DFT results

According to LDA, Fe3Pt4Ni5 (Pmmm) (+2.4% uniaxial strain along [001]) has a computed band gap E$_g$ of 0.00 eV.